## (2×2)-O/Ru(0001) (0.25 ML, hcp hollow), surface Ru atom (bonded to H and 9 Ru, and to Si of the adsorbate; 1.2 Å below the adsorbate-free surface's top heavy atom) beside intact adsorbed SiH3(NiPr2), surface coverage 0.99 nm⁻²
PBEsol ΔSCF on r²SCAN+rVV10 geometries results
remark: its lab check passed, but had no case like this; at best metastable, as a reacted form is lower
Ru 3d5/2 BE (vs. E_F, one-point calibration to experiment): 279.63 eV
ΔE_B(Ru 3d5/2) relative to the substrate line: -0.36 eV